First-principles data

When Al substituting for Ga (AlGa) (14-fold site) in Ga3NiRh2 (P4/mmm) (substituted fraction x = 1/12) is calculated with OFR2 (remark: doubtful: it includes the strain energy of another functional's geometry), the substitutional energy is -0.7 eV.
We ran r²SCAN on Gd substituting for Ti (GdTi) (12-fold site) in Ti5Se4 (I4/m) (substituted fraction x = 1/15) (remark: doubtful: it includes the strain energy of another functional's geometry) and found that its substitutional energy is 1.7 eV.
We ran WC on Ag substituting for Ni (AgNi) in Al2NiO4 (I41/amd) (substituted fraction x = 1/4) (remark: doubtful: it includes the strain energy of another functional's geometry) and found that its substitutional energy is 1.6 eV.
We ran LDA on Hg substituting for Ga (HgGa) (site 2 of 4) in Al4Ga4TeSe7 (P3m1) (substituted fraction x = 1/16) (remark: doubtful: it includes the strain energy of another functional's geometry) and found that its substitutional energy is 1.3 eV.